At the isotropic Eliashberg theory in r2SCAN level, orthorhombic ZnZr6N4 (Cmcm) shows a Tc (iso. Eliashberg, r2SCAN) of 0.8 K.
At the perturbation theory (r2SCAN) level, rhombohedral Ge4Te3Se (R3m) shows an ε∞ used in AMSET of 36.1.
At the r²SCAN level, cubic Ge3Te4 (Fd-3m) shows a modulus of rigidity of 12 GPa and a Young modulus of 33 GPa.
According to r2SCAN+U, Sr2FeAlO6 (Fm-3m) has a mean atomic volume of 10.8 A^3/atom.